DFT results

Task: estimate the r2SCAN+rVV10 result for rhombohedral Sb8Te9 in R-3m.
Answer: magnetization M 0.00 μB per atom

Q: What does derived from HSE06, and from the study of doping limits (r2SCAN+rVV10, against HSE06's band edges) give for rhombohedral Sr14Sn3As12 in R3?
A: The energy span from the hole-doping limit to the electron-doping limit is 1.37 eV.

Q: What does r2SCAN give for V2Sb in I4/mmm?
A: The incompressibility is 89 GPa.

Q: What does r2SCAN+rVV10 give for Ir2SbO6 in C2/m?
A: The mass density is 10.29 g cm⁻³, the energy above the convex hull of competing phases is 166 meV per atom and the E_coh per atom is 4.91 eV per atom.